First-principles data

According to PBEsol on HSE06 geometries, $\mathrm{B_{Al}}$–$\mathrm{Ge_{Al}}$ in wurtzite aluminium nitride in P6$_3$mc (charge 0, spin 1/2, about C1 symmetry, nucleus: N with 1 B at 1.58 Å, 2 Al at 1.93 to 1.95 Å and 1 Ge at 2.08 Å, 2.08 Å from the atom with the most spin) (remark: this charge is never the stable one) has an isotropic ¹⁴N hfcc of 86.6 MHz, an axial part b of the ¹⁴N hyperfine interaction (A∥ = a$_{iso}$ + 2b) of 9.23 MHz, a C$_Q$(¹⁴N) of -1.15 MHz and an atomic spin population (Voronoi partitioning) of 0.193 electrons.